DFT results

a free-standing (001) film of 6 cation layers cut from tetragonal (P42/nmc) HfO2, indexed on a 3.6 × 3.6 × 5.2 Å cell, with 4 H2O taken up on each face per 25 Å² cell
functional: HSE06 on r2SCAN+rVV10 geometries
remark: not checked against measurements; the bare film is only metastable; it may have no barrier to the lower form; some molecules are loosely bound and turn easily; sensitive to the arrangement of H; only metastable
ionisation potential shift relative to the clean slab (measured from the bulk valence band maximum, averaged over the two faces): -0.76 eV

initially bare (100) surface of ZrN after replacing 4.8 N per nm² with 3 F each, reaction N(surface) + 3 HF(g) → 3 F(surface) + NH3(g), simulation cell with a 0.84 nm² cross-section parallel to the surface
functional: rev-vdW-DF2//r2SCAN+rVV10
remark: not checked against measurements; a rebuilt layer, which a real surface needn't reach
mean reaction energy between zero coverage and this coverage: -3.76 eV
incremental reaction energy, averaged from 2.4 per nm² up to this coverage: -3.48 eV

clean Ru(0001), band of the rock of CH3 bonded to Ru and Si (mixed with the rock of CH3 bonded to Si; the highest in wavenumber of 3 such; one mode per cell) at the reacting site after the step SiHMe3 → SiMe3* + H*, cell covering 1.0 square nanometres
functional: r2SCAN+rVV10
remark: such values missed their lab check in r2SCAN+rVV10; the product may have lower forms
harmonic frequency ω: 825 cm⁻¹
ω<sub>harm</sub> (D in place of H): 677 cm⁻¹

Si, C<sub>Si</sub>-Fe<sub>i</sub> associate, net spin moment: 3 μB for charge +1, 2 μB for charge 0, metastable defect configuration for charge +1
functional: DD-r2SCAN
remark: the pair isn't bound at some charges; such values missed their lab check
relaxation energy in charge state +1, from the equilibrium geometry of charge state 0: 0.11 eV
mean number of phonons emitted (Huang–Rhys factor) on relaxing in charge state +1 from the charge 0 geometry: 4.2
effective vibrational energy ħΩ of the charge +1 state along the +1/0 configuration coordinate: 25 meV
relaxation energy in charge state 0, from the equilibrium geometry of charge state +1: 0.10 eV
mean number of phonons emitted (Huang–Rhys factor) on relaxing in charge state 0 from the charge +1 geometry: 4.0
effective vibrational energy ħΩ of the charge 0 state along the +1/0 configuration coordinate: 26 meV